Q: What does r²SCAN give for the P-4m2 phase of GaAlAs2 in which carbon substitutes for 6.25% of the arsenic atoms (1.4×10²¹ dopants per cm³) (ordered alloy, periodic array of neutral dopants, at the undoped r2SCAN lattice, site symmetry mm2) (remark: not checked against measurements)?
A: The average distance from C to its nearest neighbors is 2.042 Å, the d_min(C–NN) is 2.022 Å, the longest first-neighbour distance around the carbon atom is 2.062 Å, the C displacement from the substitutional site is 0.03 Å and the mean nearest-neighbour distance at the substitution site in the pristine host is 2.457 Å.